DFT results

[SbF2(OH)2]- (solvent: water), disphenoidal geometry, multiplicity 1 | B3LYP-D4/C-PCM with 12 explicit outer waters | mean length of the Sb–F bonds: 2.160 angstrom | mean antimony–oxygen distance for coordinated OH⁻: 2.024 angstrom | number of hydrogen bonds accepted from the solute by outer-shell water molecules: 2 | number of HOH···solute hydrogen bonds from the outer waters: 6
P42/nmc tetragonal ZrO2 containing 6.25% cerium on the metal sites, film constrained in plane to the (111) net of the polar phase, biaxially strained by -3%, own lowest-energy orientation, alloy modeled by one Zr30Ce2O64 SQS | r2SCAN+rVV10 (remark: this method missed its lab check; the tetragonal cell is distorted, and is tetragonal only on average) | film energy relative to the polar orthorhombic phase (Pca2_1) film: -36.8 meV per formula unit
hydroxylated (101) surface of α-cristobalite SiO2, 4.9 OH nm⁻², all single silanols, reaction O-H* + SiHCl3 → O-SiHCl2* + HCl (first ligand exchange), 1.63 nm² supercell | transition-state theory on HSE06-D3(BJ)//r2SCAN+rVV10 (remark: r2SCAN+rVV10 missed its lab check on barriers) | log10 of the reaction rate per free site in s⁻¹ from the gas at 1 Torr and 100 °C: -3.6 | log10 of the reaction rate per free site in s⁻¹ from the gas at 1 Torr and 200 °C: -2.7 | log10 of the reaction rate per free site in s⁻¹ from the gas at 1 Torr and 300 °C: -2.1 | log10 of the reaction rate per free site in s⁻¹ from the gas at 1 Torr and 400 °C: -1.7 | log10 of the rate constant in s⁻¹ from the adsorbed state at 100 °C: 1.0 | log10 of the rate constant in s⁻¹ from the adsorbed state at 200 °C: 3.2
IGZO (P2/m, No. 10), Zn-on-Ga antisite next to a N-on-O substitution (ZnGa–NO), Ga and Zn ordered in rows, charge +1, spin 1/2, on the O site with 2 Ga and 2 Zn at a mean 1.99 Å, about Cs symmetry, nucleus: In with 5 O at 2.10 to 2.17 Å, 4.1 Å from the atom with the most spin, mean of 2 alike | r2SCAN on HSE06 geometries (remark: this charge is never the stable one) | CQ(¹¹⁵In): 255 MHz | integrated spin magnetization in the atom's Voronoi volume: 0.001 electrons